Crystal, Method, Remark, E_segr vs the solute in its ground-state site in bulk Mo (<0 = bound) [eV]
C diffusion along the Σ7 (321)[-111] symmetric tilt grain boundary in bcc Mo, RPBE, the same calculation in r2SCAN missed its lab check, -1.62